{"formula": "FeAl6Ge2", "sg": "P-62m", "xc": "HSE", "calculated band gap [eV]": 0.00}
{"formula": "(100)-oriented tetragonal Ni1 Rh4 surface", "sg": "I4/m", "case": "8.8 Å film", "xc": "HSE", "calculated band gap [eV]": 0.00}
{"formula": "orthorhombic Sn3 Sr2 Zn5", "sg": "Cmm2", "case": "Ba_Sr (next to 4 Sn and 12 Zn), 1 in 6", "xc": "r2SCAN+SOC", "density of states within about 0.4 eV of the Fermi level [states/eV per atom]": 0.264}
{"formula": "tetragonal Ga1 Ge2 Sb1", "sg": "I-42d", "xc": "r²SCAN", "volume [Å³/atom]": 26.0}
{"formula": "(001)-oriented monoclinic Mg5 Pd6 Sn1 surface", "sg": "P2/m", "case": "13.2 Å film", "xc": "r²SCAN", "surface energy [J/m2]": 1.25}
{"formula": "orthorhombic Al1 Ge4 La2 Ni3", "sg": "C222", "case": "As_Ge (site 1 of 3), 1 in 12", "xc": "DFT-LDA", "remark": "doubtful: it includes the strain energy of another functional's geometry", "substitution energy [eV]": -0.41}
{"formula": "Pd4SiP", "sg": "I41/amd", "xc": "r²SCAN", "volume [Å³/atom]": 15.4}
{"formula": "trigonal Ge1 Hf1 Pd1", "sg": "P31m", "case": "Sb_Ge (next to 6 Hf and 3 Pd), 1 in 9", "xc": "PET-OMAD-S (machine-learned potential)", "remark": "doubtful: the cell isn't fully relaxed", "substitution energy [eV]": 0.93}